First-principles data

compound	system	functional	remark	Al-N distance in the transition state (breaking bond) [Å]	net Bader charge on the adsorbate in the transition state [e]	zero-point correction to the forward barrier [eV]
reaction Al(N(CH3)2)(acac)* → Al(acac)* + N(CH3)2* on Al/Cu-terminated η2-CuAl(001) (axes b < c < a)	acac: acetylacetonate	rev-vdW-DF2	the saddle has no imaginary mode on a rigid slab	3.41	-2.03	-0.08